Ga₂SeS (R-3m, #166), neutral S-site vacancy, calculated in a cell of 32 atoms by rVV10 → computed E_LUMO − E_HOMO 0.268 eV
LiNbO3-type ZnGeO3 (R3c), In substituting for Ge, 1 in 8 by DFT-HSE06 → computed E_LUMO − E_HOMO 0.000 eV
In4GaAsSb4 (Imm2) by DFT (LDA) → computed E_LUMO − E_HOMO 0.000 eV
Ga₂BiSbO₈ (Cmmm, #65), neutral Ga-site vacancy, calculated in a cell of 48 atoms by r²SCAN+D4 → computed E_LUMO − E_HOMO 0.099 eV
Ga₅AlP₅Sb (Pmm2, #25), neutral Ga-site vacancy (site 2 of 5), calculated in a cell of 24 atoms by AM05 → computed E_LUMO − E_HOMO 0.000 eV
LiMnPO4 (Cmcm), Fe substituting for Mn, 1 in 4 by DFT-r2SCAN (remark: not the ground state) → computed E_LUMO − E_HOMO 1.306 eV
In4P2AsSb (P3m1), Ge substituting for In (next to 3 P and 1 Sb), 1 in 16 by DFT (LDA) → computed E_LUMO − E_HOMO 0.000 eV
chalcopyrite AgInS₂ (I-42d, #122), Pd substitutional on In, substituted fraction x = 1/10 by DFT-PBEsol → computed E_LUMO − E_HOMO 0.000 eV
La₂Se₃ (P2₁/m, #11), As substitutional on Se (4-fold site), substituted fraction x = 1/24 by DFT-PBEsol → computed E_LUMO − E_HOMO 0.196 eV
Cu₂SnCl₆ (R3, #146), Ag substitutional on Cu (site 2 of 2), substituted fraction x = 1/8 by DD-r²SCANH → computed E_LUMO − E_HOMO 2.878 eV
Cr₃GaHfSe₈ (R3m, #160) by r²SCAN+rVV10 → computed E_LUMO − E_HOMO 0.189 eV
Cu2HgSnS4 (I-42m), Si substituting for S, 25% Si by DFT-r2SCAN → computed E_LUMO − E_HOMO 0.000 eV
tetragonal WO₃ (P4/ncc, #130), Rh substitutional on W, 12.5% Rh-doped by DFT-PBEsol (remark: doubtful: the moment doesn't fit the electron count, so bands are partly filled on this k-mesh) → computed E_LUMO − E_HOMO 0.000 eV
HfPt₂S₂Se₄ (P3m1, #156), neutral Se-site vacancy (site 3 of 4), calculated in a cell of 36 atoms by r²SCAN+D3(BJ) → computed E_LUMO − E_HOMO 0.017 eV
In₂AlAsSb₂ (Pm, #6), neutral In-site vacancy (site 1 of 4), calculated in a cell of 24 atoms by DFT-r2SCAN → computed E_LUMO − E_HOMO 0.000 eV
Ba₂GeBi₂ (C2/m, #12), Ca substitutional on Ba (10-fold site), substituted fraction x = 1/12 by DFT-HSE06 → computed E_LUMO − E_HOMO 0.063 eV
UCu2P2O10 (C2/m), neutral O vacancy (site 1 of 4), 30-atom cell by HISS → computed E_LUMO − E_HOMO 1.811 eV, net spin magnetisation per cell 0.000 μB, largest local magnetic moment (spin contribution) 0.817 μB
trigonal Se, substitutional Mn, 5.56% Mn-doped by DFT-HSE06 → computed E_LUMO − E_HOMO 0.000 eV, net spin magnetisation per cell 3 μB, largest local magnetic moment (spin contribution) 3.987 μB
MnFe2Al (I4/mmm), Sn substituting for Al, 1 in 8 by optPBE-vdW (remark: doubtful: the moment doesn't fit the electron count, so bands are partly filled on this k-mesh) → computed E_LUMO − E_HOMO 0.000 eV
Ga₈Te₃Se₄S (P1, #1), Br substitutional on Te (site 1 of 3), substituted fraction x = 1/6 by rVV10 → computed E_LUMO − E_HOMO 0.000 eV
Mg₂Zn₂S₃Se (R3m, #160), Ga substitutional on Zn (next to 4 S), substituted fraction x = 1/8 by DFT-HSE06 → computed E_LUMO − E_HOMO 0.000 eV
ZrSnS₂Se₂ (P-1, #2), Al substitutional on Sn, substituted fraction x = 1/4 by r²SCAN+rVV10 → computed E_LUMO − E_HOMO 0.000 eV
Bi3SbSe3Te3 (Cm), Sn substituting for Bi (site 1 of 3), 1 in 12 by HSE06+D3(BJ) → computed E_LUMO − E_HOMO 0.000 eV
In₄GaBAs₆ (P1, #1), neutral Ga on the In site (site 1 of 4), calculated in a cell of 36 atoms by SG4 (remark: doubtful: the k-points may have missed a band edge, or a crossing of bands) → computed E_LUMO − E_HOMO 0.093 eV